r²SCAN gives beta-SnF2 in P212121 an electron band mass of 0.73 mₑ.